Computed values

With PBEsol, we obtain for the (010) surface of Sc6Sb3AsSe2 [C2/m] (5.9 Å film) a work function of 3.87 eV.

Calculations on the La3RhAl3Sn2 (10-10) surface [P-62m, no. 189] (19.3 Å film) with HSE06 yield a work function of 3.09 eV.

With r²SCAN+SOC, we obtain for the ScGa (100) surface [Cmcm, no. 63] (15.8 Å film) a work function of 3.75 eV.

With PBEsol, we obtain for the Ti3VO8 (010) surface [Immm, no. 71] (9.7 Å film) a work function of 5.88 eV.

Calculations on the AgAl3 (110) surface [P4/nmm, no. 129] (10.2 Å film) with r²SCAN+SOC yield a work function of 4.46 eV.

With r²SCAN+rVV10, we obtain for the (100) surface of Zr2FeSi2 [P4/mbm] (6.1 Å film) a work function of 3.63 eV.

Calculations on the LaRuNAs (100) surface [P4/nmm, no. 129] (4.0 Å film) with BLYP yield a work function of 2.54 eV.

Calculations on the Ni2Au3CuSn6 (11-20) surface [P-31m, no. 162] (3.6 Å film) with r2SCAN yield a work function of 4.62 eV.

With WC, we obtain for the ScIrGa2 (001) surface [P21/m, no. 11] (14.4 Å film) a work function of 3.50 eV.

With LDA, we obtain for the (110) surface of TaCu2Zn3 [P4/mmm] (4.0 Å film) a work function of 4.23 eV.

Calculations on the CrMoCN (11-20) surface [P3m1, no. 156] (8.3 Å film) with LDA yield a work function of 4.60 eV.

Calculations on the Hf2VC3 (10-10) surface [P-3m1, no. 164] (10.9 Å film) with v2-sregTM yield a work function of 3.43 eV.

With PBEsol, we obtain for the V9W (010) surface [P21/m, no. 11] (6.3 Å film) a work function of 4.91 eV.

Calculations on the (11-20) surface of Mg3Y2Au4 [P-3m1] (9.5 Å film) with r²SCAN+SOC yield a work function of 3.70 eV.

With LDA, we obtain for the Ag9Cu (110) surface [P4/mmm, no. 123] (4.1 Å film) a work function of 4.94 eV.

Calculations on the TiAl5 (010) surface [C2/m, no. 12] (12.8 Å film) with rev-vdW-DF2 yield a work function of 4.11 eV.

With PBEsol, we obtain for the Sc3BiTe2 (110) surface [I4/mmm, no. 139] (5.8 Å film) a work function of 3.84 eV.

With PBEsol, we obtain for the ScHf2Rh4Zn (10-10) surface [R-3m, no. 166] (5.2 Å film) a work function of 3.89 eV.

With LDA, we obtain for a sheet of Hf2TaS4Se2 [C2/m] (4 layers) a work function of 5.45 eV.

With PBEsol, we obtain for the TiGe (001) surface [Cmcm, no. 63] (12.8 Å film) a work function of 3.99 eV.

With WC, we obtain for the Sr3Mg2Au3Sn (010) surface [Amm2, no. 38] (6.7 Å film) a work function of 2.00 eV.

Calculations on the YIr2GaSi (100) surface [P4/nmm, no. 129] (4.1 Å film) with HSE06 (remark: doubtful) yield a work function of 4.20 eV.

Calculations on a (11-20) film of Pt2NiAg (about 8 Å thick, with Au for the outermost Ag) with HSE06 (remark: doubtful) yield a work function of 4.74 eV.

Calculations on the (010) surface of La2NiAu2 [C2/m] (8.0 Å film) with r2SCAN yield a work function of 3.20 eV.

With r²SCAN+SOC, we obtain for the Zr4PtCu (100) surface [I422, no. 97] (13.3 Å film) a work function of 3.23 eV.

With PBEsol, we obtain for the AgCu8 (0001) surface [R-3, no. 148] (18.8 Å film) a work function of 4.91 eV.

Calculations on the CrIr5 (110) surface [P4/mmm, no. 123] (5.7 Å film) with optB88-vdW yield a work function of 5.14 eV.

With LDA, we obtain for the (010) surface of SrAuIn [Pnma] (9.5 Å film) a work function of 3.03 eV.

Calculations on the VRuCoGa (110) surface [F-43m, no. 216] (8.2 Å film) with WC yield a work function of 4.56 eV.

Calculations on the TiPd4 (110) surface [I4/m, no. 87] (13.1 Å film) with HSE06 yield a work function of 4.23 eV.

Calculations on the MnCuGa (10-10) surface [P-62m, no. 189] (8.1 Å film) with HSE06 yield a work function of 4.26 eV.

With r2SCAN, we obtain for the Ti4CSb2 (001) surface [I4/mmm, no. 139] (14.0 Å film) a work function of 3.70 eV.